Simulation summary

Task: estimate the DFT-PBEsol result for Sr₅CaAg₄In₂ (C2/m).
Answer: elastic Debye temperature 187.6 K

Q: What does PET-OMat-S (machine-learned potential) give for CdIn₂S₄ (I4/m)?
A: The formation energy is -0.52 eV/atom.